At the r²SCAN with a full core hole level, an O atom (neighbours Ga at 1.82 Å (which has 4 O), Zn at 1.89 Å (3 O), In at 2.23 Å (6 O); 2.67 Å from the defect) at an O vacancy (charge 0; the missing O was bonded to 1 Ga and 2 Zn; nearest metals Zn at 1.5 Å, Ga at 1.7 Å, Zn at 1.9 Å, Zn at 3.2 Å and Zn at 3.5 Å) in amorphous InGaZnO4 (cooled at 3 K/ps) (1 eV broadening, energy scale calibrated to ZnO's measured peak) (remark: not checked against measurements; a learned potential made the glass) shows a maximum cross-section σ_max of the 1st of 4 O K-edge absorption peaks of 1.15 Mb, an oxygen K-edge photoabsorption cross section at peak 2 of 4 of 0.60 Mb, a photoabsorption cross-section σ at the 3rd of 4 O K-edge peaks of 0.55 Mb and an absolute height of the 4th of 4 oxygen K-edge XAS peaks of 0.45 Mb.